Calculated properties

Ce<sub>2</sub>Se<sub>2</sub>BrCl [P-4m2], 1/1 superlattice | SevenNet-l3i5 (machine-learned potential) | θ<sub>D</sub> from the mean sound velocity: 231.8 K